First-principles data

- orthorhombic Ni3Cu3Sn2 [Pmm2, no. 25], +1.5% shear strain between [010] and [001]: r²SCAN+rVV10 electronic density of states near the Fermi level (within about 0.2 eV) 0.515 states/eV per atom
- rhombohedral CdGePAs [R3m, no. 160]: DFT-PBEsol electronic density of states near the Fermi level (within about 0.2 eV) 0.353 states/eV per atom
- TiSnSe2S2, two-dimensional crystal: DFT-PBE electronic density of states near the Fermi level (within about 0.2 eV) 0.218 states/eV per atom
- trigonal IrCo2 [P-3m1, no. 164], -2.4% uniaxial strain along [0001]: DFT-r2SCAN (remark: not the ground state) electronic density of states near the Fermi level (within about 0.2 eV) 1.013 states/eV per atom, average v_F 3.774 10⁵ m/s, degree of spin polarisation around E_F -55.95 %, max. atomic spin moment m_s 2.012 μ_B
- WSiC2 [R3m]: PBE+SOC electronic density of states near the Fermi level (within about 0.2 eV) 0.370 states/eV per atom, average v_F 3.377 10⁵ m/s
- trigonal AuInAsBr [P3m1, no. 156], on the lattice of AuInAsI: rSCAN electronic density of states near the Fermi level (within about 0.2 eV) 0.536 states/eV per atom, average v_F 3.220 10⁵ m/s
- tetragonal Sr2HfMnO6 [P4/mmm, no. 123], at 20 GPa: DFT-r2SCAN (remark: not the ground state; doubtful) electronic density of states near the Fermi level (within about 0.2 eV) 0.036 states/eV per atom, degree of spin polarisation around E_F 11.86 %
- trigonal PbGe2SnTe5 [P3m1, no. 156], at 1 GPa: rev-vdW-DF2 (remark: doubtful) electronic density of states near the Fermi level (within about 0.2 eV) 0.494 states/eV per atom